Calculated properties

Na$_{4}$U$_{3}$MoN$_{8}$ [R$\bar{3}$m] by r²SCAN -> mean electron mass 3.90 m_e
Ba3SnGe2O8 [P-3m1] by r²SCAN -> mean electron mass 1.60 m_e
Na$_{2}$Ce$_{2}$NpS$_{6}$ [C2/m] by r2SCAN+rVV10 -> mean electron mass 19.00 m_e
Rb$_{3}$Sc$_{3}$TiS$_{8}$ [R$\bar{3}$m] by r2SCAN+rVV10 -> mean electron mass 1.60 m_e
LaSCl [P2$_{1}$/c] by r2SCAN+rVV10 -> mean electron mass 2.10 m_e
RbLiZnSe$_{2}$ [I$\bar{4}$m2] by r²SCAN -> mean electron mass 0.23 m_e
Sr$_{3}$LaCu$_{4}$O$_{8}$ [Pmc2$_{1}$] by r²SCAN -> mean electron mass 1.00 m_e
CsPbCuF$_{6}$ [Imma] by r²SCAN -> mean electron mass 5.10 m_e
CdMn$_{3}$Cl$_{8}$ [R$\bar{3}$m] by r2SCAN+U+rVV10 -> mean electron mass 0.66 m_e
Sr$_{3}$SbN [P6$_{3}$/mmc] by r2SCAN+rVV10 -> mean electron mass 0.46 m_e
KTl$_{2}$Rh$_{3}$F$_{12}$ [R$\bar{3}$m] by r²SCAN -> mean electron mass 3.80 m_e
LiNbFeSi [F$\bar{4}$3m] by r²SCAN -> mean electron mass 0.36 m_e
C17H15NO2S [P-1] by r2SCAN+rVV10 -> mean electron mass 4.70 m_e
Mn$_{2}$Cr$_{3}$O$_{12}$ [P2$_{1}$/c] by r2SCAN+U -> mean electron mass 32.00 m_e
PON$_{3}$F$_{2}$ [P$\bar{1}$] by r2SCAN+rVV10 -> mean electron mass 15.00 m_e
KInAl$_{2}$Cl$_{8}$ [R$\bar{3}$] by r2SCAN+rVV10 -> mean electron mass 0.81 m_e